Simulation summary

tetragonal (P42/nmc) Hf0.5Zr0.5O2 with Al on 6.25% of the cation sites and compensating vacancies on 1.56% of the O sites, clamped to the polar phase's (001) plane at -2% biaxial strain, in its own lowest orientation, one quasi-random Hf15Zr15Al2O63 cell
functional: r2SCAN
remark: the same calculation in r2SCAN+rVV10 missed its lab check; functionals disagree widely
average low-frequency dielectric constant at constant strain: 61.5
static relative permittivity perpendicular to the film plane, strain held fixed, 4-fold axis lying in the plane: 101.6
smallest principal component of the clamped static dielectric tensor: 18.4
middle principal static relative permittivity at fixed strain: 51.5
largest principal static dielectric constant at fixed strain: 114.5